reaction N2* → 2 N* on Co/Si-terminated CoSi(100) precovered with 15.4 Si per nm², A = 1.17 nm² by rev-vdW-DF2 (remark: this method missed its lab check on clean surfaces' barriers; the surface itself rearranges; it binds differently on the clean surface) => coverage-induced shift of the transition-state energy from its clean-surface value, both relative to the gas phase -0.98 eV
the reaction Ru(C6H6)(chd)* + O* → Ru(cyclo[CH2CHCHCHCHCH])(C6H6)* + OH* on Ru(0001) precovered with 5.0 O per nm², 1.59 nm² cell, chd: 1,3-cyclohexadiene by optB88-vdW//rev-vdW-DF2 (remark: the same calculation in rev-vdW-DF2 missed its lab check on clean surfaces' barriers; the clean surface's cell may differ in width) => coverage-induced shift of the transition-state energy from its clean-surface value, both relative to the gas phase 0.26 eV
the reaction Si3H8* → SiH3SiHSiH3* + H* on Si-terminated tetragonal MoSi2(112) precovered with 12.1 O per nm², 1.24 nm² cell by optB88-vdW//rev-vdW-DF2 (remark: the same calculation in rev-vdW-DF2 missed its lab check on clean surfaces' barriers; the layer has a lower arrangement that the search missed; the surface itself rearranges; may include a further rebuilding of the surface; it binds differently on the clean surface) => coverage-induced shift of the transition-state energy from its clean-surface value, both relative to the gas phase 0.57 eV
reaction Ni(Cp)* → Ni(cyclo[CCHCHCHCH])* + H* on Al/Ni-terminated NiAl(110) precovered with 1.8 Ni(Cp) per nm², A = 1.64 nm² by rev-vdW-DF2 (remark: this method missed its lab check on clean surfaces' barriers; the clean surface's cell may differ in width) => coverage-induced shift of the transition-state energy from its clean-surface value, both relative to the gas phase 0.02 eV